Q: What does DFT (r2SCAN) give for Ce3Si2 [P4/mbm, no. 127]?
A: The electrons per atom (filled shells, Ce 5d) is 2.3, the band centre from the Fermi level (filled shells, Ce 5d) is -1.58 eV, the electrons per atom (filled shells, Ce 4f) is 1.1, the band centre from the Fermi level (filled shells, Ce 4f) is -0.38 eV, the electrons per atom (filled shells, Si 3p) is 2.8 and the band centre from the Fermi level (filled shells, Si 3p) is -2.03 eV.

Task: estimate the r²SCAN+rVV10 result for MgC2S2O6F6 [R-3].
Answer: electrons per atom (filled shells, C 2p) 1.6, band centre from the valence band top (filled shells, C 2p) -7.55 eV, electrons per atom (filled shells, S 3p) 1.6, band centre from the valence band top (filled shells, S 3p) -6.41 eV, electrons per atom (filled shells, O 2p) 4.9 and band centre from the valence band top (filled shells, O 2p) -2.55 eV

Task: estimate the r²SCAN+rVV10 result for C14H16N2O6 [P2_1/c, no. 14].
Answer: electrons per atom (filled shells, C 2p) 2.6, band centre from the valence band top (filled shells, C 2p) -4.89 eV, electrons per atom (filled shells, H 1s) 0.7, band centre from the valence band top (filled shells, H 1s) -5.36 eV, electrons per atom (filled shells, O 2p) 4.5 and band centre from the valence band top (filled shells, O 2p) -3.06 eV

Q: What does DFT (r2SCAN) give for VW5Cr4 [P4/mmm, no. 123]?
A: The electrons per atom (filled shells, V 3d) is 3.9, the band centre from the Fermi level (filled shells, V 3d) is -1.98 eV, the electrons per atom (filled shells, W 5d) is 4.9, the band centre from the Fermi level (filled shells, W 5d) is -2.97 eV, the electrons per atom (filled shells, Cr 3d) is 5.2 and the band centre from the Fermi level (filled shells, Cr 3d) is -2.30 eV.

Q: What does r²SCAN+rVV10 give for Tl8SeI3Cl3 [R-3m, no. 166]?
A: The electrons per atom (filled shells, Tl 6s) is 1.9, the band centre from the valence band top (filled shells, Tl 6s) is -4.32 eV, the electrons per atom (filled shells, Tl 6p) is 0.9, the electrons per atom (filled shells, Se 4p) is 4.5, the band centre from the valence band top (filled shells, Se 4p) is -1.43 eV and the electrons per atom (filled shells, I 5p) is 5.2.

Task: estimate the DFT (r2SCAN) result for Sr2Ag3GaAl4 [P-4m2, no. 115].
Answer: electrons per atom (filled shells, Ag 4d) 9.7, band centre from the Fermi level (filled shells, Ag 4d) -5.50 eV, electrons per atom (filled shells, Ga 4s) 1.1, band centre from the Fermi level (filled shells, Ga 4s) -6.58 eV, electrons per atom (filled shells, Ga 4p) 2.5 and band centre from the Fermi level (filled shells, Ga 4p) -2.98 eV

Q: What does r²SCAN+rVV10 give for Ni2Te [P-3m1]?
A: The electrons per atom (filled shells, Ni 3d) is 8.9, the band centre from the Fermi level (filled shells, Ni 3d) is -1.95 eV, the electrons per atom (filled shells, Te 5s) is 1.8, the band centre from the Fermi level (filled shells, Te 5s) is -12.29 eV, the electrons per atom (filled shells, Te 5p) is 4.3 and the band centre from the Fermi level (filled shells, Te 5p) is -4.34 eV.

Q: What does DFT (r2SCAN) give for CePa4O10 [I4/mmm, no. 139]?
A: The electrons per atom (filled shells, Ce 5d) is 1.2, the band centre from the Fermi level (filled shells, Ce 5d) is -6.12 eV, the electrons per atom (filled shells, Ce 4f) is 1.2, the band centre from the Fermi level (filled shells, Ce 4f) is -1.11 eV, the electrons per atom (filled shells, Pa 6d) is 1.4 and the band centre from the Fermi level (filled shells, Pa 6d) is -6.91 eV.

Q: What does DFT (r2SCAN) give for Ca3Mg2Zn7 [R-3m]?
A: The electrons per atom (filled shells, Zn 3d) is 10 and the band centre from the Fermi level (filled shells, Zn 3d) is -7.37 eV.

Q: What does r²SCAN+U give for BaV13O18 [P-1, no. 2]?
A: The electrons per atom (filled shells, Ba 5p) is 5.9, the band centre from the valence band top (filled shells, Ba 5p) is -13.11 eV, the electrons per atom (filled shells, V 3d) is 3.3, the band centre from the valence band top (filled shells, V 3d) is -2.37 eV, the electrons per atom (filled shells, O 2p) is 5.1 and the band centre from the valence band top (filled shells, O 2p) is -5.15 eV.

Task: estimate the DFT (r2SCAN) result for SrGa2Sn4 [Cmmm].
Answer: electrons per atom (filled shells, Ga 4s) 1.2, band centre from the Fermi level (filled shells, Ga 4s) -6.39 eV, electrons per atom (filled shells, Ga 4p) 2.4, band centre from the Fermi level (filled shells, Ga 4p) -3.06 eV, electrons per atom (filled shells, Sn 5s) 1.6 and band centre from the Fermi level (filled shells, Sn 5s) -6.39 eV

Task: estimate the DFT (r2SCAN) result for Sc3O3N [P2_1/m, no. 11].
Answer: electrons per atom (filled shells, Sc 3d) 1.3, band centre from the valence band top (filled shells, Sc 3d) -2.66 eV, electrons per atom (filled shells, O 2p) 5.0, band centre from the valence band top (filled shells, O 2p) -2.84 eV, electrons per atom (filled shells, N 2p) 4.3 and band centre from the valence band top (filled shells, N 2p) -1.38 eV

Q: What does r²SCAN+rVV10 give for TlBiHgTe3 [Cmcm, no. 63]?
A: The electrons per atom (filled shells, Hg 5d) is 9.9, the band centre from the valence band top (filled shells, Hg 5d) is -6.86 eV, the electrons per atom (filled shells, Te 5s) is 1.9, the band centre from the valence band top (filled shells, Te 5s) is -10.54 eV, the electrons per atom (filled shells, Te 5p) is 4.5 and the band centre from the valence band top (filled shells, Te 5p) is -1.89 eV.

Task: estimate the DFT (r2SCAN) result for Ba4CaAg [C2/c, no. 15].
Answer: electrons per atom (filled shells, Ba 5p) 6.0, band centre from the Fermi level (filled shells, Ba 5p) -14.67 eV, electrons per atom (filled shells, Ag 4d) 9.9 and band centre from the Fermi level (filled shells, Ag 4d) -4.91 eV

Task: estimate the DFT (r2SCAN) result for Ta6IrSb [Pm-3].
Answer: electrons per atom (filled shells, Ta 5d) 4.1, band centre from the Fermi level (filled shells, Ta 5d) -2.50 eV, electrons per atom (filled shells, Ir 5d) 7.7, band centre from the Fermi level (filled shells, Ir 5d) -3.60 eV, electrons per atom (filled shells, Sb 5s) 1.4 and band centre from the Fermi level (filled shells, Sb 5s) -11.38 eV

Task: estimate the r²SCAN+rVV10 result for Fr2LiCmI6 [Fm-3m].
Answer: electrons per atom (filled shells, Cm 6d) 1.9, electrons per atom (filled shells, Cm 5f) 7.2, band centre from the valence band top (filled shells, Cm 5f) -2.51 eV, electrons per atom (filled shells, I 5p) 5.5 and band centre from the valence band top (filled shells, I 5p) -1.24 eV

Q: What does DFT (r2SCAN) give for K2ZnCr2O8·2H2O [C2/c, no. 15]?
A: The electrons per atom (filled shells, K 3p) is 6.0, the band centre from the valence band top (filled shells, K 3p) is -10.74 eV, the electrons per atom (filled shells, Zn 3d) is 9.9, the band centre from the valence band top (filled shells, Zn 3d) is -3.86 eV, the electrons per atom (filled shells, Cr 3d) is 3.9 and the band centre from the valence band top (filled shells, Cr 3d) is -3.46 eV.

Task: estimate the DFT (r2SCAN) result for Ca2Ga3Si [Pmm2, no. 25].
Answer: electrons per atom (filled shells, Ga 4s) 1.1, band centre from the Fermi level (filled shells, Ga 4s) -7.26 eV, electrons per atom (filled shells, Ga 4p) 2.7, band centre from the Fermi level (filled shells, Ga 4p) -2.83 eV, electrons per atom (filled shells, Si 3p) 3.3 and band centre from the Fermi level (filled shells, Si 3p) -3.08 eV

Q: What does DFT (r2SCAN) give for FeCo2GaN [P4/mmm, no. 123]?
A: The electrons per atom (filled shells, Ga 4p) is 2.5, the band centre from the Fermi level (filled shells, Ga 4p) is -4.00 eV, the electrons per atom (filled shells, N 2p) is 4.2 and the band centre from the Fermi level (filled shells, N 2p) is -7.23 eV.

Q: What does DFT (r2SCAN) give for Ta2RhPt [P4/mmm, no. 123]?
A: The electrons per atom (filled shells, Ta 5d) is 4.0, the band centre from the Fermi level (filled shells, Ta 5d) is -2.67 eV, the electrons per atom (filled shells, Rh 4d) is 8.2, the band centre from the Fermi level (filled shells, Rh 4d) is -3.10 eV, the electrons per atom (filled shells, Pt 5d) is 8.8 and the band centre from the Fermi level (filled shells, Pt 5d) is -4.37 eV.

Task: estimate the r²SCAN+rVV10 result for ZnInAlTe4 [I-4, no. 82].
Answer: electrons per atom (filled shells, Te 5s) 1.7, band centre from the valence band top (filled shells, Te 5s) -10.87 eV, electrons per atom (filled shells, Te 5p) 4.5 and band centre from the valence band top (filled shells, Te 5p) -2.29 eV

Task: estimate the DFT (r2SCAN) result for Na2HAsO4 [P2_1, no. 4].
Answer: electrons per atom (filled shells, O 2p) 5.0 and band centre from the valence band top (filled shells, O 2p) -1.84 eV

Q: What does DFT (r2SCAN) give for Rh2VGe [I4/mmm, no. 139]?
A: The electrons per atom (filled shells, Rh 4d) is 8.3, the band centre from the Fermi level (filled shells, Rh 4d) is -3.19 eV, the electrons per atom (filled shells, V 3d) is 3.8, the band centre from the Fermi level (filled shells, V 3d) is -2.13 eV, the electrons per atom (filled shells, Ge 4s) is 1.4 and the band centre from the Fermi level (filled shells, Ge 4s) is -9.91 eV.

Task: estimate the DFT (r2SCAN) result for Zr4CuInN2 [P-6m2].
Answer: electrons per atom (filled shells, Zr 4d) 2.8, band centre from the Fermi level (filled shells, Zr 4d) -2.54 eV, electrons per atom (filled shells, Cu 3d) 9.6, band centre from the Fermi level (filled shells, Cu 3d) -3.00 eV, electrons per atom (filled shells, In 5s) 1.1 and band centre from the Fermi level (filled shells, In 5s) -5.50 eV

Task: estimate the r²SCAN+rVV10 result for Ca2GeSe4 [P21].
Answer: electrons per atom (filled shells, Ge 4s) 1.3, band centre from the valence band top (filled shells, Ge 4s) -9.44 eV, electrons per atom (filled shells, Ge 4p) 2.3, electrons per atom (filled shells, Se 4p) 4.9 and band centre from the valence band top (filled shells, Se 4p) -1.84 eV

Task: estimate the DFT (r2SCAN) result for LaNi2Ga [R-3m, no. 166].
Answer: electrons per atom (filled shells, Ga 4s) 1.2, band centre from the Fermi level (filled shells, Ga 4s) -7.21 eV, electrons per atom (filled shells, Ga 4p) 2.5 and band centre from the Fermi level (filled shells, Ga 4p) -2.90 eV

Q: What does DFT (r2SCAN) give for Ba3TiO5 [I4/mcm, no. 140]?
A: The electrons per atom (filled shells, Ba 5p) is 5.9, the band centre from the valence band top (filled shells, Ba 5p) is -11.58 eV, the electrons per atom (filled shells, Ti 3d) is 2.2, the band centre from the valence band top (filled shells, Ti 3d) is -3.39 eV, the electrons per atom (filled shells, O 2p) is 5.2 and the band centre from the valence band top (filled shells, O 2p) is -2.41 eV.

Q: What does DFT (r2SCAN) give for SrLaZn10 [Pmmm, no. 47]?
A: The electrons per atom (filled shells, La 5d) is 3.2, the band centre from the Fermi level (filled shells, La 5d) is -2.10 eV, the electrons per atom (filled shells, La 4f) is 0.2, the band centre from the Fermi level (filled shells, La 4f) is -1.52 eV, the electrons per atom (filled shells, Zn 3d) is 10 and the band centre from the Fermi level (filled shells, Zn 3d) is -7.57 eV.

Task: estimate the DFT (r2SCAN) result for LaPdSn4 [Cmcm].
Answer: electrons per atom (filled shells, La 5d) 2.2, band centre from the Fermi level (filled shells, La 5d) -2.54 eV, electrons per atom (filled shells, La 4f) 0.2, band centre from the Fermi level (filled shells, La 4f) -1.13 eV, electrons per atom (filled shells, Pd 4d) 9.3 and band centre from the Fermi level (filled shells, Pd 4d) -3.66 eV

Task: estimate the DFT (r2SCAN) result for Bi2ZnO6 [P4_2/mnm, no. 136].
Answer: electrons per atom (filled shells, O 2p) 5.0 and band centre from the Fermi level (filled shells, O 2p) -2.22 eV

Task: estimate the DFT (r2SCAN) result for alpha′-AlH3.
Answer: electrons per atom (filled shells, Al 3p) 1.6, band centre from the valence band top (filled shells, Al 3p) -3.41 eV, electrons per atom (filled shells, H 1s) 1.2 and band centre from the valence band top (filled shells, H 1s) -2.99 eV

Task: estimate the DFT (r2SCAN) result for YAgPb [P-62m, no. 189].
Answer: electrons per atom (filled shells, Y 4d) 2.0, band centre from the Fermi level (filled shells, Y 4d) -2.25 eV, electrons per atom (filled shells, Ag 4d) 9.8, band centre from the Fermi level (filled shells, Ag 4d) -5.16 eV, electrons per atom (filled shells, Pb 6s) 1.5 and band centre from the Fermi level (filled shells, Pb 6s) -9.40 eV